When MnFe$_3$PtNi (space group Pmm2) (at 2.5 GPa) is calculated with HSE06 hybrid DFT, the DOS within ~0.2 eV of E$_F$ is 0.285 states/eV per atom, the spin polarisation near the Fermi level is -31.48 % and the largest atomic spin magnetic moment is 3.689 μ_B.